crystal  symmetry  theory  enthalpy of mixing ΔH_mix from the C222 end members HfTi3O8 and HfZr3O8 [meV/atom]
ordered Hf0.25Zr0.5Ti0.25O2  C222  MACE-MPA-0 (machine-learned potential)  15.52